compound	system	method	remark	E_mix (reference: SiC and GeC sheets of the same type) [meV atom⁻¹]
C4 Ge3 Si1	nanosheet	revTPSS	doubtful: it includes the strain energy of another functional's geometry	2.497